Simulation summary

compound	system	functional	ground-state spin multiplicity
gaseous Ga(CF3)2⁺	cation of: bis(trifluoromethyl)gallium	ωB97M-V//ωB97X-D3(BJ)	1